Simulation summary

- pyrite platinum pernitride, -0.8% biaxial strain in the (001) plane: r2SCAN+D3(BJ)+SOC atomic volume 9.1 A^3/atom